Crystal; Symmetry; experimental value; Theory; Remark; Energy of formation [eV per atom]
In2GaSbAs2; Imm2; -; DFT (PBE); -; -0.22
GaIn2BN4; P3m1; -; PET-OMAD-S (machine-learned potential); -; -0.04
Pb3S2Se; I4/mmm; -; DFT (PBEsol); -; -0.54
Ge4WSnO8; P2/m; -; DFT (PBE); doubtful: it includes the strain energy of another functional's geometry; -1.29
Pb2HfNbO6; Fm-3m; -; DFT-LDA; doubtful: it includes the strain energy of another functional's geometry; -2.57
GaB3N3P; Pmm2; -; PBE+D3(BJ); -; -0.35
ZrWTe4; Pc; -; PET-MAD-S 1.6 (machine-learned potential); -; -0.27
BaSi6; Cmcm; -; PET-OMat-S (machine-learned potential); -; -0.08
Fe2Co; Fmmm; -; r2SCAN meta-GGA; doubtful: it includes the strain energy of another functional's geometry; -0.10
cubic perovskite CsCaF3; Pm-3m; -; SCAN; -; -3.77
B3AlN2As2; P3m1; -; r2SCAN meta-GGA; -; -0.25
CdTe; P63/mmc; CdTe (ZnS type, F-43m): formation enthalpy = -24.33 kcal/mol, or -0.5275 eV/atom (298 K); MS2; doubtful: it includes the strain energy of another functional's geometry; -0.23
SiPb; P6_3/mmc; -; optB86b-vdW; -; 0.56
Ta2C3; Pnma; -; LAK; doubtful: it includes the strain energy of another functional's geometry; -0.17
BaRu2P2; I4/mmm; -; SevenNet-0 (machine-learned potential); -; -0.97
m-Ni4B3; -; Ni4B3 (orthorhombic, Pnma): formation enthalpy = -179.1 kJ/mol, or -0.2652 eV/atom (298 K); PET-OMat-S (machine-learned potential); -; -0.27
HfNiSb; Pnma; -; DFT (PBE); -; -0.51
In4Sb3As; P3m1; -; PBE+D3; doubtful: it includes the strain energy of another functional's geometry; -0.13
HfMoVC2; R3m; -; SCAN; doubtful: it includes the strain energy of another functional's geometry; -0.52
WTe2; Pa-3; WTe2 (Pmn21): formation enthalpy = -38 kJ/mol (single crystal, 298.15 K, fluorine combustion calorimetry); PET-MAD-S 1.6 (machine-learned potential); doubtful: it includes the strain energy of another functional's geometry; 0.37
La3SnVO8; Cmcm; -; PBE+U; -; -3.24
NaBaNbBiO6; F-43m; -; revPBE; doubtful: it includes the strain energy of another functional's geometry; -1.96
PbTiO2Te; Pmm2; -; DFT (PBEsol); -; -1.53
trigonal GST-147; -; formation enthalpy = -135.32 kJ/mol (layered tetradymite-like, 298 K, silver-saturated, extrapolated from 455-505 K, EMF of galvanic cells); DFT-LDA; doubtful: it includes the strain energy of another functional's geometry; -0.09